Simulation summary

compound & case & method & quadrupole coupling constant e²qQ/h of ⁷⁵As [MHz] & spin-up minus spin-down electron count in the atom's Voronoi cell [electrons] \\
\hline
GaAs & C_i defect, charge 0, spin 1, about Cs symmetry, nucleus: As with 4 Ga at 2.43 to 2.45 Å, 3.48 Å from the atom with the most spin, mean of 4 alike & DD-PBE0 on HSE06 geometries & -13.6 & 0.032 \\